Computed values

Calculations on Ca₂PrAs₂Br (space group P3̄m1, no. 164) with HSE (remark: 4f levels left out) yield a theoretical band-gap energy of 0.92 eV.